Rh<sub>3</sub>Sn (space group P6<sub>3</sub>/mmc), neutral Rh<sub>Sn</sub>, Sn-rich case, periodic cell with 24 atoms / PET-MAD-S 1.6 (machine-learned potential) / formation enthalpy 1.91 eV
MnSnIn<sub>4</sub>S<sub>8</sub> (space group R3m), neutral Sn<sub>S</sub> (next to 3 In and 1 Sn), relative to the pure elements, supercell of 28 atoms / DFT-PBEsol (remark: not the ground state) / formation enthalpy 2.09 eV